Computed values

Formula  Case  Theory  Nearest-neighbour O_ads–Rh_surf distance [Å]  d_O–O of the adsorbed species [Å]
O2 adsorbed on the (111) face of rhodium after preadsorption of 1.9 C5H4CH3 groups per nm²  1.57 nm² cell  rev-vdW-DF2  1.98  1.45